Crystal; System; Functional; Remark; Bond length d(O-H) [Å]; Shortest O–Zn bond length [Å]; Length of the longest oxygen–zinc bond [Å]; d(H···A) of the H-bond accepted from O [Å]
(0001)-oriented wurtzite-phase ZnO, surface-hydroxylated to 5.6 bridging OH groups/nm²; "surface O atom (bonded to H and 2 Zn; accepting an H bond from O; 0.2 Å above the adsorbate-free surface's top heavy atom; one of 2 alike) beside reacted GaEt3 (split into C4H10Ga (on O) and C2H5 (on Zn)), surface coverage 0.92 nm⁻²"; r2SCAN+rVV10; "the slab has an unscreened polarization field; other products may be lower"; 0.96; 2.05; 2.06; 2.22